First-principles data

When 2H-WSSe in P63mc (+2% biaxial strain in the (0001) plane, other dimensions held) is calculated with GFN1-xTB (tight binding) (remark: doubtful: it relaxed to a cell whose proportions differ from the given one's by over 8%), the elastic strain energy is 9.577 meV atom⁻¹ and the average in-plane stress (tensile positive) is 4.138 GPa.
When 3C-SiC in F-43m (+1% biaxial strain in the (001) plane) is calculated with PBE+D3(BJ), the elastic strain energy is 2.720 meV atom⁻¹ and the average in-plane stress (tensile positive) is 4.185 GPa.
We ran PET-MAD-S 1.6 (machine-learned potential) on Ba₃Ti₂O₇ in Fmm2, no. 42 (+2% biaxial strain in the (001) plane, other dimensions held) and found that its elastic strain energy is 9.086 meV atom⁻¹ and its average in-plane stress (tensile positive) is 4.735 GPa.
We ran PET-MAD-S 1.6+D3(BJ) (machine-learned potential) on In4Se3S in P3m1 (+1.5% biaxial strain in the (0001) plane, other dimensions held) and found that its elastic strain energy is 3.727 meV atom⁻¹ and its average in-plane stress (tensile positive) is 1.338 GPa.